First-principles data

Formula; Space group; System; Theory; Remark; Result
Sr2MgGe2O7; P-421m; N on O's site, site 2c at 0 0.5 0.82; r²SCAN with HSE06 band edges; -; emission bandwidth at room temperature for electron capture by a center of charge 0 0.68 eV
FNZr; P21/c, monoclinic; (100) surface, top layer F, then Zr, from the bulk band edges; r²SCAN; -; electron affinity 5.4 eV
Se4V3; C2/m, monoclinic; neutral selenium vacancy defect (Va_Se), site 4i at 0.11 0 0.45, Se-rich; r²SCAN; -; ΔEf 3.4 eV
AgAs2In3Te2; P-4m2, tetragonal; (101) surface, top layer As, then In and Te and, on the other side, top layer In, then As and Ag; r²SCAN+rVV10; -; "mean surface energy γ 0.65 J m-2; mean direction-averaged surface stress (tensile positive) 0.4 N/m"
strontianite (CO3Sr); -; -; r²SCAN; -; "distance between the nearest carbon and oxygen atoms 1.29 Å; distance between the nearest strontium and oxygen atoms 2.57 Å"
OTeTh; P4/nmm, tetragonal; (001) surface, top layer Te, then Th; r²SCAN; -; "work of cleavage 7.1 meV Å⁻²; mean of the two principal surface stresses (tension positive) 0.2 N/m"
Ho2In; P63/mmc; (0001) surface, ending in half a plane of Ho over HoIn; r²SCAN; -; E_surf 1.2 J m-2
zinc-blende CSi; -; carbon vacancy defect (Vac_C), in the growth that favours it most; r²SCAN with HSE06 band edges; -; ΔHf (EF = E_VBM + Eg/2) 2.82 eV
monoclinic HfO2; P21/c, monoclinic; barium-tin pair (Ba_Hf–Sn_Hf); HSE06; "some electrons of Ba_Hf–Sn_Hf(-4) may be the host's own; the host may rearrange around Ba_Hf–Sn_Hf(-4)"; pair binding energy (energy released on pairing) for Ba_Hf²⁻ + Sn_Hf²⁻ ⇌ (Ba_Hf-Sn_Hf)⁴⁻ -0.48 eV
PS2ScSe2; P-1, triclinic; -; r²SCAN+rVV10; -; "distance between the nearest phosphorus and sulfur atoms 2.06 Å; distance between the nearest phosphorus and selenium atoms 2.16 Å; distance between the nearest scandium and sulfur atoms 2.65 Å"
Mg0.5Ca0.5CN2; R-3m, rhombohedral; statistically disordered mixed crystal; HSE06; -; "band gap to the lowest conduction band at (0.5, 0, 0.5) on the Brillouin zone boundary 5.20 eV; energy of the lowest conduction band near the k-point (0.46, 0, 0.84) above the valence-band top 5.31 eV"
MgTe; F-43m, cubic; hole self-trapping; r²SCAN+rVV10; no self-trapped carrier was found; polaron self-trapping energy 0.00 eV
IrV3O9; C2/c; interstitial O, in the growth that favours it most; r²SCAN with HSE06 band edges; further charges may be stable; "E_f(q = -1, EF = E_VBM) 2.29 eV; E_f(q = -2, EF = E_VBM) 2.76 eV"
BiCaClO2; P21/m, monoclinic; interstitial chlorine (Cl_i) diffusion, ion charge: -1, path: the easiest; r²SCAN on a learned potential's paths; -; migration barrier 0.01 eV
Ga2O4Zn; Imma, orthorhombic; (001) surface, top layer half a plane of Ga2O4, then Ga; r²SCAN; -; "filled surface-state level above Ev 0.30 eV; mean of the two principal surface stresses (tension positive) 0.0 N/m"
SrMgP3O2N5; P21/c; Pm on Sr's site; r²SCAN with HSE06 band edges; 4f levels left out; "(0/+) level relative to the valence band maximum 4.35 eV; (0/+) level's depth below the conduction band minimum 1.26 eV; (3−/2−) level relative to the valence band maximum 5.48 eV; (3−/2−) level's depth below the conduction band minimum 0.14 eV"
β-Si3N4; P63/m; Mg on Si's site next to a vacancy of N; r²SCAN; -; "pair binding energy (energy released on pairing) for Mg_Si⁰ + Vac_N⁺ ⇌ (Mg_Si-Vac_N)⁺ 3.16 eV; pair binding energy (energy released on pairing) for Mg_Si²⁻ + Vac_N⁺ ⇌ (Mg_Si-Vac_N)⁻ 3.03 eV; pair binding energy (energy released on pairing) for Mg_Si²⁻ + Vac_N⁰ ⇌ (Mg_Si-Vac_N)²⁻ 1.55 eV; pair binding energy (energy released on pairing) for Mg_Si²⁻ + Vac_N⁻ ⇌ (Mg_Si-Vac_N)³⁻ -0.34 eV"
Al7N8Y; Cm, monoclinic; aluminum vacancy defect (Vac_Al), site 4b at 0.35 0.25 0.18, in the growth that favours it most; r²SCAN with HSE06 band edges; further charges may be stable; "E_f(q = +1, EF = E_VBM) 4.51 eV; E_f(q = 0, EF = E_VBM) 5.97 eV; E_f(q = -1, EF = E_VBM) 7.51 eV; E_f(q = -2, EF = E_VBM) 9.79 eV; E_f(q = -3, EF = E_VBM) 12.23 eV"
chalcopyrite AgAlSe2; I-42d, tetragonal; (101) surface, top layer Se, then Al and, on the other side, top layer Ag, then Se; r²SCAN; -; "mean surface energy γ 0.41 J m-2; mean direction-averaged surface stress (tensile positive) 0.0 N/m"
2H-MoS2; P63/mmc; Nb on Mo's site, in the growth that favours it most; r²SCAN+rVV10 with HSE06 band edges; The perfect crystal gains by a distortion that a defect or a carrier set off in another calculation, so it is probably unstable at 0 K, and these numbers are for the undistorted form; "E_f(q = 0, EF = E_VBM) 0.31 eV; E_f(q = -1, EF = E_VBM) 0.40 eV"
ordered Mg0.5Hg0.5Se; R3m, rhombohedral; (11-20) surface, top layer MgHgSe2, then MgHgSe2, from the bulk band edges; HSE06; -; electron affinity 4.9 eV
AuBaLaSe2Te; Cmcm, orthorhombic; tellurium vacancy defect (Vac_Te), in the growth that favours it most; r²SCAN+rVV10 with HSE06 band edges; further charges may be stable; ΔHf (EF = E_VBM + Eg/2) 1.77 eV
AgIn0.733Sc0.267O2; R-3m; random alloy; r²SCAN; -; "mean nearest-neighbour In–O distance 2.18 Å; mean nearest-neighbour Sc–O distance 2.13 Å"
C14H16N2O8Zn; P-1, triclinic; (010) surface, top layer half a plane of H, then O, from the bulk band edges; r²SCAN+rVV10; -; ionisation energy 5.6 eV